First-principles data

Cd1 Hg3 O6 Zn2 (space group P3m1, no. 156)
functional: DFT-PBEsol
mean atomic volume: 15.1 Å^3/atom

Hf1 O8 Ti1 V2 (space group Imm2, no. 44), (001) biaxial strain, ε = +1.6%
functional: LAK
average DOS within approximately ±0.4 eV of the Fermi level: 0.307 states/eV per atom
near-E_F spin polarization: 99.97 %
max. atomic spin moment m_s: 1.093 μ_B

stishovite (SiO2), under +2.25% shear between [110] and [001]
functional: DFT-PBEsol
remark: doubtful: differences from other cells or methods may come from unequal k-meshes, smearings or other settings
static k value: 10.6
experiment: unstrained SiO2 (amorphous): static permittivity 3.9 (298 K)

Pb3 S1 Se2 Sn1 Te1 (space group Pmmm, no. 47)
functional: DFT-PBEsol
length of lattice vector a: 4.307 Å
b: 6.113 Å
cell parameter along the c axis: 8.631 Å
ρ: 7.732 g/cm3
mean nearest-neighbour distance: 2.994 Å